Calculated properties

1. ScMgNi5 in P3m1: r2SCAN formation energy -0.31 eV atom⁻¹
2. (10-14) MoMn4Fe3 surface in R-3m: r2SCAN γ_surf 2.17 J/m2
3. NaFeO3 in C2/m: r2SCAN average volume per atom 11.1 Å³/atom
4. L21 Cu2TiAl: r2SCAN formation energy -0.34 eV atom⁻¹
5. Co8Ni3Pt5 in P4/mmm: r2SCAN shear modulus 93 GPa, tensile modulus 244 GPa
6. FeSb3O6 in Cc: r2SCAN+U+rVV10 formation energy -1.49 eV atom⁻¹
7. TiCr2Ir3 in P42/mcm: r2SCAN mass density 14.35 g/cm^3, ΔE vs. competing phases 21 meV/atom, cohesive energy of the solid 6.01 eV atom⁻¹, N(EF) 0.77 per eV per atom
8. KLiO2 in Pmmn: r2SCAN net magnetization 0.00 μ_B/atom
9. AlOI in Pca2_1: the RPA on formation and cohesion (on r2SCAN's orbitals) ACFDT-RPA formation energy -2.20 eV atom⁻¹, RPA cohesive energy 4.49 eV atom⁻¹
10. Mn2RhTe6 in P-31m: r2SCAN+rVV10 largest atom-resolved magnetic moment 3.61 Bohr magnetons, Js 0.00 T, magnitude of the spin polarization at the Fermi level 0.00 %, energetic preference for ferromagnetism over the lowest-lying alternative ordering -9 meV per magnetic atom
11. FeNi2Ge2As in Pnma: r2SCAN mass density 8.02 g/cm^3, cohesive energy of the solid 4.27 eV atom⁻¹, N(EF) 0.376 per eV per atom
12. Na3TbHfO5 in C2/m: r2SCAN average volume per atom 12.8 Å³/atom
13. Sn5Si in C2/m: r2SCAN average volume per atom 32.3 Å³/atom
14. HfCrSn2 in Immm: r2SCAN mass density 9.49 g/cm^3, ΔE vs. competing phases 70 meV/atom, cohesive energy of the solid 4.22 eV atom⁻¹, N(EF) 0.38 per eV per atom
15. Sc7Ni3P3S5 in Pmm2: r2SCAN formation energy -1.72 eV atom⁻¹
16. Bi3ScMo2O12 in C2/c: HSE06 computed VBM–CBM gap 4.17 eV